First-principles data

Cd2Zn2TeSe3 [C2] by HSE06 → theoretical direct gap Eg^dir 1.78 eV
lanthanum yttrium nickel fluoride LaY₇Ni₄F₃₂ [Cm] by r2SCAN+U (remark: the magnetic order is undecided) → largest site-resolved magnetic moment 1.74 μB, magnetisation μ0M 0.00 T, energy of the lowest non-ferromagnetic order relative to the ferromagnetic state 0.0 meV per magnetic atom
dysprosium manganese germanide DyMnGe [Pnma] by r2SCAN → bulk modulus B 83 GPa
Mg2HgTe3 [Cc] by HSE06 → theoretical direct gap Eg^dir 2.01 eV, theoretical band gap in the presence of spin-orbit coupling 1.73 eV
Zr₆PrSb₇O₂₄ [P1] by HSE06 with spin-orbit coupling where it matters, over all directions (remark: without spin-orbit coupling) → electron band mass 1.44 m0
yttrium manganese silicide Y₂MnSi₂ [C2/m], (001) face by r2SCAN → E_vac − EF 3.24 eV
YFeAl [Imma] by r2SCAN (remark: the magnetic order is undecided) → magnetic moment 0.00 Bohr magnetons per atom; vs experiment: YFeAl (MgZn2 type, P63/mmc): saturation moment per atom 0.033 μB
Ag8Zn16B8O31Te [Cm] by r2SCANh → theoretical energy band gap 1.22 eV
Li3LaPd2 [C2/m] by r2SCAN → formation energy from the elements -0.46 eV atom⁻¹
Al₂SiTe (320) surface [Pna2₁] by r2SCAN → γ_surf 0.66 J/m2
NiYBN (001) surface [P4/nmm], spin-unpolarized by r2SCAN+rVV10 → E_vac − EF 2.31 eV
ordered LaIn₀.₁₂₅Ga₀.₈₇₅O₃ [P1̄] by HSE06 → theoretical energy band gap 5.26 eV
ZrPd7As2 [I4/mmm], interstitial H by r2SCAN → single-atom hydrogen binding energy in the host -0.46 eV, partial atomic volume of a single added H atom 3.3 Å^3, H-induced change in net cell magnetic moment (one atom added) 0.00 μB
Tb2MgGa2 [P4/mbm], (211) surface by r2SCAN → E_vac − EF 3.60 eV
MgZn3Se4 [I-42m], (103) surface by r2SCAN → γ_surf 0.57 J/m2
rhodium zinc boride Rh₈Zn₅B₄ [Cmmm], (010) face by r2SCAN → E_vac − EF 4.04 eV
intermetallic Y₁₂Ag₅In [Immm] by r2SCAN → shear modulus μ 22 GPa, elastic modulus 58 GPa
MgHgSi2P4 [I-4], interstitial B by r2SCAN, against HSE06's band edges → donor transition level below the conduction band minimum 0.69 eV, deepest defect level measured from the nearest band edge 0.69 eV
yttrium scandium indium selenide YSc₇In₈Se₁₆ [C2/m] by HSEsol → mass density 5.37 g/cm³, E_hull (compound itself excluded from the hull) 50 meV/atom
pyrite-type ruthenium disulphide [Pa3̄] by r2SCAN+rVV10 → shear modulus μ 134 GPa, elastic modulus 326 GPa
intermetallic MnGa₂ [P4/mmm] by r2SCAN → average energy of a set of vacancies 1.41 eV
barium copper oxide BaCu₃O₄ [Cmmm] by r2SCAN → weight fraction released as O₂ in the first step 8.2 %
SnAg₂TeSe₂ [Cmc2₁] by r2SCAN+rVV10 → cell volume per atom 29.2 Å³ per atom
Cu2Au [P-3m1], (0001) surface, slab: large by r2SCAN → meta-GGA (r2SCAN) adsorption energy for *F -0.75 eV